{"compound": "O vacancy with 2 N in place of 2 O beside it near the interface of orthorhombic Hf0.5Zr0.5O2(100) on amorphous SiO2", "system": "0.7 Å beyond interface 1, inside orthorhombic Hf0.5Zr0.5O2", "method": "HISS", "remark": "one site in one model; a metastable level in HSE06; includes a wider rearrangement of the stack; the same calculation in HSE06 missed its lab check", "ε(+1/0) − E_VBM (orthorhombic Hf0.5Zr0.5O2) [eV]": 3.01}